Q: What does PBEsol give for Si: silicon with 1 B and 2 P added, and 2 Si removed, in charge state +1, structure 74b913?
A: The energy difference ΔE with respect to the starting configuration is -0.11 eV.

Q: What does PBEsol give for HfO2: polar orthorhombic HfO2 with 1 O, 1 Y and 2 H added, and 1 Hf removed, in charge state +1, structure 3b2c73?
A: The energy difference ΔE with respect to the starting configuration is -0.38 eV.

Q: What does PBEsol give for SiC: 4H-SiC with 2 N and 1 H added, and 3 C removed, in charge state +1, structure 4f7de7?
A: The energy difference ΔE with respect to the starting configuration is -2.18 eV.

Task: estimate the r2SCAN meta-GGA result for the GaN(10−10) slab with 1 extra O and 3 extra H (model 401238).
Answer: energy difference ΔE with respect to the starting configuration -0.82 eV

Task: estimate the r2SCAN meta-GGA result for SiO2: α-quartz with 3 C and 1 H added, and 3 Si removed, in charge state +1, structure 1b95ac.
Answer: energy difference ΔE with respect to the starting configuration -0.17 eV

Q: What does r2SCAN meta-GGA give for GaAs: GaAs with 1 Te added and 3 As removed, in charge state −1, structure b41fa1?
A: The energy difference ΔE with respect to the starting configuration is -0.62 eV.

Task: estimate the PBEsol result for Al2O3: α-Al2O3 with 1 C, 1 Mg and 2 H added, and 2 Al removed, in charge state +2, structure 45a625.
Answer: energy difference ΔE with respect to the starting configuration -0.29 eV

Task: estimate the PBEsol result for WS2: monolayer WS2 with 1 Au, 1 P and 1 W added, and 2 S removed, structure 75df28.
Answer: energy difference ΔE with respect to the starting configuration 4.33 eV